Computed values

| Compound | Space group | Functional | Result |
|---|---|---|---|
| trigonal HfP2O6F2 | #164 | r²SCAN+rVV10 | electrons per atom (filled shells, F 2p) 5.5; band centre from the valence band top (filled shells, F 2p) -4.88 eV |
| AgCu2CoF8 | C2 | r²SCAN+U+rVV10 | electrons per atom (filled shells, Ag 4d) 9.3; band centre from the valence band top (filled shells, Ag 4d) -2.76 eV; electrons per atom (filled shells, Cu 3d) 9.1; band centre from the valence band top (filled shells, Cu 3d) -3.73 eV; electrons per atom (filled shells, Co 3d) 7.1; band centre from the valence band top (filled shells, Co 3d) -2.13 eV |
| tetragonal HfZr4Ge4 | #92 | r2SCAN | electrons per atom (filled shells, Ge 4p) 3.0; band centre from the Fermi level (filled shells, Ge 4p) -2.97 eV |
| Eu3SiO6 | Cmc21 | r2SCAN | electrons per atom (filled shells, Eu 5d) 1.1; band centre from the Fermi level (filled shells, Eu 5d) -4.18 eV; electrons per atom (filled shells, Eu 4f) 6.4; band centre from the Fermi level (filled shells, Eu 4f) -0.92 eV; electrons per atom (filled shells, Si 3p) 0.9; band centre from the Fermi level (filled shells, Si 3p) -6.00 eV |
| tetragonal TiRh4Zn2In | #123 | r2SCAN | electrons per atom (filled shells, Ti 3d) 2.7; band centre from the Fermi level (filled shells, Ti 3d) -2.70 eV; electrons per atom (filled shells, Rh 4d) 8.5; band centre from the Fermi level (filled shells, Rh 4d) -2.52 eV; electrons per atom (filled shells, Zn 3d) 10; band centre from the Fermi level (filled shells, Zn 3d) -7.07 eV |
| tetragonal SrRu2Sb2 | #139 | r2SCAN | electrons per atom (filled shells, Ru 4d) 7.7; band centre from the Fermi level (filled shells, Ru 4d) -2.22 eV; electrons per atom (filled shells, Sb 5s) 1.6; band centre from the Fermi level (filled shells, Sb 5s) -10.30 eV; electrons per atom (filled shells, Sb 5p) 3.5; band centre from the Fermi level (filled shells, Sb 5p) -3.95 eV |
| tetragonal Sc5Ag3 | #123 | r2SCAN | electrons per atom (filled shells, Sc 3d) 1.9; band centre from the Fermi level (filled shells, Sc 3d) -1.28 eV; electrons per atom (filled shells, Ag 4d) 9.7; band centre from the Fermi level (filled shells, Ag 4d) -5.32 eV |
| monoclinic Ni2Pd8Cu | #12 | r2SCAN | electrons per atom (filled shells, Ni 3d) 8.6; band centre from the Fermi level (filled shells, Ni 3d) -2.31 eV; electrons per atom (filled shells, Pd 4d) 9.3; band centre from the Fermi level (filled shells, Pd 4d) -2.73 eV; electrons per atom (filled shells, Cu 3d) 9.8; band centre from the Fermi level (filled shells, Cu 3d) -2.03 eV |
| monoclinic Sr2Ga2Si | #12 | r2SCAN | electrons per atom (filled shells, Ga 4s) 1.3; band centre from the Fermi level (filled shells, Ga 4s) -6.45 eV; electrons per atom (filled shells, Ga 4p) 2.7; band centre from the Fermi level (filled shells, Ga 4p) -2.26 eV; electrons per atom (filled shells, Si 3p) 3.3; band centre from the Fermi level (filled shells, Si 3p) -2.86 eV |
| Fe3Sb4O6F6 | R3m | r²SCAN+U | electrons per atom (filled shells, O 2p) 5.1; band centre from the valence band top (filled shells, O 2p) -5.07 eV; electrons per atom (filled shells, F 2p) 5.7; band centre from the valence band top (filled shells, F 2p) -4.94 eV |
| KVOF3 | C2/m | r²SCAN+U | electrons per atom (filled shells, K 3p) 6.0; band centre from the valence band top (filled shells, K 3p) -11.95 eV; electrons per atom (filled shells, V 3d) 2.9; band centre from the valence band top (filled shells, V 3d) -3.22 eV; electrons per atom (filled shells, O 2p) 4.6; band centre from the valence band top (filled shells, O 2p) -3.04 eV |
| rhombohedral Ba9As4S15 | #160 | r²SCAN+rVV10 | electrons per atom (filled shells, Ba 5p) 6.0; band centre from the valence band top (filled shells, Ba 5p) -11.99 eV; electrons per atom (filled shells, As 4s) 1.8; band centre from the valence band top (filled shells, As 4s) -10.32 eV; electrons per atom (filled shells, As 4p) 2.8; electrons per atom (filled shells, S 3p) 5.1 |
| trigonal AcGaRuO6 | #163 | r2SCAN | electrons per atom (filled shells, Ac 5f) 0.4; band centre from the valence band top (filled shells, Ac 5f) -2.63 eV; electrons per atom (filled shells, Ru 4d) 5.4; band centre from the valence band top (filled shells, Ru 4d) -4.66 eV; electrons per atom (filled shells, O 2p) 4.7; band centre from the valence band top (filled shells, O 2p) -2.76 eV |
| tetragonal Cs2GeI2Br4 | #139 | r²SCAN+rVV10 | electrons per atom (filled shells, Cs 5p) 6.0; band centre from the valence band top (filled shells, Cs 5p) -7.09 eV; electrons per atom (filled shells, Ge 4s) 1.3; band centre from the valence band top (filled shells, Ge 4s) -8.83 eV; electrons per atom (filled shells, Ge 4p) 2.1; electrons per atom (filled shells, I 5p) 5.3 |
| monoclinic Sc3AsTe2 | #12 | r2SCAN | electrons per atom (filled shells, Te 5s) 1.7; band centre from the Fermi level (filled shells, Te 5s) -12.56 eV; electrons per atom (filled shells, Te 5p) 4.7; band centre from the Fermi level (filled shells, Te 5p) -4.19 eV |
| orthorhombic YNiAl2 | #65 | r2SCAN | electrons per atom (filled shells, Y 4d) 2.1; band centre from the Fermi level (filled shells, Y 4d) -2.06 eV; electrons per atom (filled shells, Ni 3d) 8.9; band centre from the Fermi level (filled shells, Ni 3d) -2.07 eV; electrons per atom (filled shells, Al 3p) 2.4; band centre from the Fermi level (filled shells, Al 3p) -2.63 eV |